r²SCAN+SOC predicts that a cadmium atom occupying a magnesium lattice site (Cd_Mg) in magnesium zirconium nitride (MgZr₂N₃) (space group Pnma) (1 out of 8) (remark: doubtful: it includes the strain energy of another functional's geometry) has a substitution energy E_sub of 3.32 eV.
r2SCAN meta-GGA gives a phosphorus atom occupying a tellurium lattice site (P_Te) (site 1 of 5) in ordered Cd₀.₁₂₅Hg₀.₈₇₅S₀.₃₇₅Te₀.₆₂₅ (space group P1) (1 out of 10) a cell parameter a of 4.418 Å, a unit-cell edge length b of 7.707 Å, a cell parameter along the c axis of 15.37 Å, an average distance from the impurity site to the 4 nearest atoms of 2.462 Å and a relative change in volume per atom of -2.438 %.
HSE12s gives the (101̄0) surface plane of Zr-V-Ir compound Zr₂V₃Ir (space group P6₃/mmc) (film thickness 8.9 Å) a computed VBM–CBM gap of 0.00 eV.
r2SCAN meta-GGA predicts that a germanium atom occupying an aluminum lattice site (Ge_Al) (4-fold site) in La-Ag-Zn-Al compound La₂Ag₄ZnAl₃ (space group C222) (1 out of 9) has a substitution energy E_sub of -0.25 eV.
r2SCAN meta-GGA predicts that Se substituting for Te (site 4 of 4) in Cd8STe7 (space group Amm2) (1 in 14) has a cell parameter a of 9.158 Å, a unit-cell edge length b of 9.157 Å, a cell parameter along the c axis of 12.78 Å, an average distance from the impurity site to the 4 nearest atoms of 2.679 Å and a relative change in volume per atom of -1.217 %.
PET-OMat-S (machine-learned potential) gives a chlorine atom occupying a tellurium lattice site (Cl_Te) in B3 beryllium telluride (1 out of 27) a substitution energy E_sub of 0.40 eV.
r²SCAN+SOC gives the (100) surface plane of Pd-Au-Ag compound PdAuAg (space group C2) (film thickness 9.2 Å) a work function Φ of 4.91 eV.
r²SCAN+rVV10 gives a cadmium atom occupying a thallium lattice site (Cd_Tl) (8-fold site) in thallium cobalt chloride (Tl₃CoCl₅) (space group I4/mcm) (1 out of 12) a total magnetic moment per cell of 11 Bohr magnetons and a maximum local spin moment of 2.413 Bohr magnetons.